Simulation summary

AlRu$_{2}$Nb (P4/mmm), neutral vacancy on the ruthenium sublattice, 32-site supercell by DFT-PBEsol => density of states within about 0.4 eV of the Fermi energy 0.358 states/eV per atom
BiLa$_{2}$O$_{2}$ (I4/mmm), neutral vacancy on the lanthanum sublattice, 25-site supercell by PBE+D3(BJ) (remark: doubtful) => density of states within about 0.4 eV of the Fermi energy 0.288 states/eV per atom
Ga2AlN2As (P3m1), O substituting for N (next to 1 Al and 3 Ga), 25% O by DFT-PBEsol => density of states within about 0.4 eV of the Fermi energy 0.176 states/eV per atom
RuTe$_{2}$ (Pa$\bar{3}$), neutral vacancy on the ruthenium sublattice, 24-site supercell by DFT-r2SCAN => density of states within about 0.4 eV of the Fermi energy 0.386 states/eV per atom
Sb$_{4}$P$_{3}$Cl$_{3}$ (Pm), sulfur-on-chlorine substitution (site 6 of 6), 16.7% S doping by vdW-DF-cx => density of states within about 0.4 eV of the Fermi energy 0.180 states/eV per atom
Ta2TiVB4 (P2/m) by DFT-PBEsol => density of states within about 0.4 eV of the Fermi energy 0.266 states/eV per atom
Si$_{3}$C (P$\bar{4}$m2), neutral vacancy on the silicon sublattice (next to 4 Si), 32-site supercell by GFN1-xTB (tight binding) => density of states within about 0.4 eV of the Fermi energy 0.085 states/eV per atom
GeSiCSn (Pm), neutral vacancy on the silicon sublattice (next to 4 Ge), 24-site supercell by r2SCAN+SOC => density of states within about 0.4 eV of the Fermi energy 0.124 states/eV per atom
β-SrSi2 (I41/amd), neutral O interstitial, 30-atom cell by PW91 => density of states within about 0.4 eV of the Fermi energy 0.309 states/eV per atom
TiHfN (Cmmm), neutral interstitial nitrogen, 24-site supercell by WC => density of states within about 0.4 eV of the Fermi energy 0.460 states/eV per atom
Mg$_{2}$Ag$_{2}$CO (R3m), nitrogen-on-carbon substitution, -0.8% biaxial strain in the (0001) plane (indexed on the ordered cell), 1 in 4 by DFT-PBE => density of states within about 0.4 eV of the Fermi energy 0.270 states/eV per atom
SnGeSi (P3m1), neutral oxygen in an interstitial position, 24-site supercell by DFT-r2SCAN (remark: doubtful) => density of states within about 0.4 eV of the Fermi energy 0.039 states/eV per atom
Hf$_{3}$C$_{2}$N (Immm), neutral vacancy on the nitrogen sublattice, 30-site supercell by rev-vdW-DF2 => density of states within about 0.4 eV of the Fermi energy 0.189 states/eV per atom
HfZrN$_{2}$ (P4/mmm) by DFT-PBE => density of states within about 0.4 eV of the Fermi energy 0.303 states/eV per atom
Pd$_{3}$Sb$_{4}$ (C2/m) by DFT-PBE => density of states within about 0.4 eV of the Fermi energy 0.446 states/eV per atom
fluorite-type CoSi2 (Fm-3m), Mn substituting for Co, 1 in 8 by DFT (LDA) => density of states within about 0.4 eV of the Fermi energy 0.439 states/eV per atom, spin polarization around the Fermi energy -2.69 %, M$_{tot}$ per cell 0.805 Bohr magnetons, largest local spin magnetic moment μ$_{spin}$ 0.549 Bohr magnetons
NbWS3Se (P3m1) by GFN1-xTB (tight binding) => density of states within about 0.4 eV of the Fermi energy 0.529 states/eV per atom
ReHf$_{3}$S$_{8}$ (P$\bar{6}$m2) by vdW-DF2 (remark: doubtful) => density of states within about 0.4 eV of the Fermi energy 0.275 states/eV per atom
Si$_{2}$CGe (Pmc2$_{1}$) by PBE+D3(BJ) => density of states within about 0.4 eV of the Fermi energy 0.104 states/eV per atom
TaNbMo2Al12 (Pmmm), neutral Al vacancy (site 1 of 6), 32-atom cell by DFT-r2SCAN => density of states within about 0.4 eV of the Fermi energy 0.178 states/eV per atom
C15 Ni$_{2}$Hf, palladium-on-nickel substitution, substitution level 1/16 by RPBE => density of states within about 0.4 eV of the Fermi energy 0.771 states/eV per atom
TiHfSe$_{4}$ (P$\bar{3}$m1), neutral oxygen in an interstitial position, 24-site supercell by DFT-PBE => density of states within about 0.4 eV of the Fermi energy 0.156 states/eV per atom
SnSiGe$_{2}$ (P3m1), neutral vacancy on the germanium sublattice (next to 3 Ge and 1 Sn), 36-site supercell by DFT-PBEsol => density of states within about 0.4 eV of the Fermi energy 0.183 states/eV per atom
Al$_{5}$W (P6$_{3}$22), neutral vacancy on the aluminum sublattice (site 1 of 3), 48-site supercell by optB88-vdW => density of states within about 0.4 eV of the Fermi energy 0.220 states/eV per atom